First-principles data

We ran optB88-vdW//rev-vdW-DF2 on the dissociation of adsorbed AlH₂(N(CH₃)₃) into adsorbed AlH₂ and adsorbed N(CH₃)₃ on Co(0001) (remark: the same calculation in rev-vdW-DF2 missed its lab check; only an estimate, as no saddle converged; a reactant or product has no intact minimum; further bonds break past the saddle) and found that its E_a from the adsorbed reactant is 1.48 eV. We ran optB88-vdW//rev-vdW-DF2 on the reaction Al(Me-amd)Cl2* → Al(Me-amd)Cl* + Cl* on Al-terminated θ-CuAl2(001) (Me-amd: N,N'-dimethylacetamidinate) (remark: the same calculation in rev-vdW-DF2 missed its lab check) and found that its E_a from the adsorbed reactant is 0.43 eV and its apparent activation energy relative to the gas-phase reactant is -1.60 eV. We ran RPBE//rev-vdW-DF2 on the reaction Cu(acac)* → Cu* + acac* on Cu(111) (acac: acetylacetonate) and found that its E_a from the adsorbed reactant is 1.08 eV. We ran r2SCAN+rVV10//rev-vdW-DF2 on the reaction Mo((CH3)3CN)2(N(CH3)2)2* → Mo(CH3C(CH2)(CH3)N)((CH3)3CN)(N(CH3)2)2* + H* on Mo(110) precovered with 4.6 O per nm² (1.75 nm² cell) (remark: the same calculation in rev-vdW-DF2 missed its lab check on clean surfaces' barriers) and found that its E_a from the adsorbed reactant is 1.13 eV, its apparent activation energy relative to the gas-phase reactant is -3.59 eV and its change in apparent activation energy relative to the clean surface, both measured from the gas phase is 0.89 eV. When adsorbed BO splitting into B* and O* on Si-terminated MnP-type RhSi(011) (cell axes ordered b < a < c) is calculated with optB88-vdW//rev-vdW-DF2 (remark: the same calculation in rev-vdW-DF2 missed its lab check), the E_a from the adsorbed reactant is 2.45 eV. We ran optB88-vdW//rev-vdW-DF2 on CCHCHC* → CHCHC* + C* on Ir(111) (remark: the same calculation in rev-vdW-DF2 missed its lab check) and found that its E_a from the adsorbed reactant is 1.65 eV. We ran rev-vdW-DF2 on the reaction NH* → H* + N* on Mo/N-terminated β-Mo2N(001) (remark: this method missed its lab check) and found that its E_a from the adsorbed reactant is 1.09 eV. We ran RPBE//rev-vdW-DF2 on the reaction cyclo[C(C(C)(CH2))CHCC(C)CHCH]* → CH2C(C)C(CHC)CHCHCC* on Ru(10-11) and found that its E_a from the adsorbed reactant is 0.49 eV. When Al(CH₃)ClF* → AlClF* + CH₃* on Al-terminated Al₃Ti(110) is calculated with rev-vdW-DF2 (remark: this method missed its lab check; the top lies below the separated reactants or products), the E_a from the adsorbed reactant is 0.40 eV and the apparent activation energy relative to the gas-phase reactant is -1.41 eV. When CH₃N(CH₂)CHCHNCH₃(a) → CH₃N(CH)CHCHNCH₃(a) + H(a) on CoSi(100)-Co/Si is calculated with optB88-vdW//rev-vdW-DF2 (remark: the same calculation in rev-vdW-DF2 missed its lab check), the E_a from the adsorbed reactant is 0.63 eV. When the reaction Ta(CH3)2(NH3)Cl2* → Ta(CH3)2Cl2* + NH3* on N-terminated ε-TaN(10-11) is calculated with optB88-vdW//rev-vdW-DF2 (remark: the same calculation in rev-vdW-DF2 missed its lab check; a stray imaginary mode, so a lower structure may lie near), the E_a from the adsorbed reactant is 0.90 eV. When OSiO(a) → SiO(a) + O(a) on the Al-terminated (100) face of RuAl is calculated with rev-vdW-DF2 (remark: this method missed its lab check), the E_a from the adsorbed reactant is 1.37 eV. When the reaction AlCpCl* → Al(Cp)* + Cl* on Al-terminated Al3Ta(110) is calculated with r2SCAN+rVV10//rev-vdW-DF2 (remark: the same calculation in rev-vdW-DF2 missed its lab check; the top lies below the separated reactants or products), the E_a from the adsorbed reactant is 0.41 eV. When the reaction Rh(CH2CHCH2)(CH2CHCH)* → Rh(CH2CHCH2)* + CH2CHCH* on Rh(211) is calculated with rev-vdW-DF2 (remark: this method missed its lab check; the saddle has no imaginary mode on a rigid slab), the E_a from the adsorbed reactant is 0.25 eV. When the reaction TiCpCl2* → TiCl2* + (Cp)* on Si-terminated C49-TiSi2(021) (axes a < c < b) is calculated with r2SCAN+rVV10//rev-vdW-DF2 (remark: the same calculation in rev-vdW-DF2 missed its lab check; the surface itself rearranges; a much lower path may exist; DFT didn't follow the whole path), the E_a from the adsorbed reactant is 2.03 eV. When AlFI(a) → AlI(a) + F(a) on CoAl(110)-Al/Co is calculated with rev-vdW-DF2 (remark: this method missed its lab check; a bond is so stretched that an adsorbate may be little more than its pieces), the E_a from the adsorbed reactant is 1.49 eV. We ran optB88-vdW//rev-vdW-DF2 on the TiNBr₂(a) → TiBr₂(a) + N(a) step on the TiN(100) slab with a terminating layer of N and Ti atoms (remark: the same calculation in rev-vdW-DF2 missed its lab check) and found that its E_a from the adsorbed reactant is 2.96 eV. When the reaction SiN(C(CH3)(NCH(CH3)2))(CH(CH3)2)* → iPr-amd* + Si* on Si-terminated NiSi2(111) (iPr-amd: N,N'-diisopropylacetamidinate) is calculated with rev-vdW-DF2 (remark: this method missed its lab check), the E_a from the adsorbed reactant is 0.89 eV. We ran r2SCAN+rVV10//rev-vdW-DF2 on the reaction SiI2CH3* → CH3* + SiI2* on Si-terminated PtSi(011) (axes b < a < c) (remark: the same calculation in rev-vdW-DF2 missed its lab check) and found that its E_a from the adsorbed reactant is 1.36 eV. When the reaction COH* → CO* + H* on Ni/Si-terminated NiSi(010) (axes b < a < c) is calculated with rev-vdW-DF2 (remark: this method missed its lab check), the E_a from the adsorbed reactant is 0.49 eV. When the reaction CH3C(CH)C(CH2)CH3* → CH3C(C)C(CH2)CH3* + H* on Ru/Si-terminated CsCl-type RuSi(110) is calculated with optB88-vdW//rev-vdW-DF2 (remark: the same calculation in rev-vdW-DF2 missed its lab check), the E_a from the adsorbed reactant is 0.65 eV. When the reaction Mo(cyclo[CCHCHCHCHCH])(C6H6)* → Mo(C6H6)* + cyclo[CCHCHCHCHCH]* on Si-terminated tetragonal MoSi2(112) is calculated with r2SCAN+rVV10//rev-vdW-DF2 (remark: the same calculation in rev-vdW-DF2 missed its lab check; the path may rise further; only an estimate, as no saddle converged), the E_a from the adsorbed reactant is 0.77 eV. We ran r2SCAN+rVV10//rev-vdW-DF2 on cyclo[C(CH₂CH₃)(SiH₃)CHCHCHCH]* → cyclo[C(CH₂CH₃)(SiH₂)CHCHCHCH]* + H* on Si-terminated IrSi(011) (b < a < c) (remark: the same calculation in rev-vdW-DF2 missed its lab check; a much lower path may exist; it probably has a faster way to split; only an estimate, as no saddle converged) and found that its E_a from the adsorbed reactant is 1.34 eV and its apparent activation energy relative to the gas-phase reactant is -0.77 eV. When the reaction AlH(CH2CHCH2)* → Al(CH2CHCH2)* + H* on Al/Rh-terminated RhAl(110) is calculated with RPBE//rev-vdW-DF2, the E_a from the adsorbed reactant is 0.04 eV. We ran optB88-vdW//rev-vdW-DF2 on CH₃NH(a) → CH₂NH(a) + H(a) on the Si-terminated (111) face of CoSi₂ (remark: the same calculation in rev-vdW-DF2 missed its lab check) and found that its E_a from the adsorbed reactant is 1.39 eV. We ran rev-vdW-DF2 on the reaction BO* → B* + O* on W(110) (remark: this method missed its lab check) and found that its E_a from the adsorbed reactant is 1.03 eV.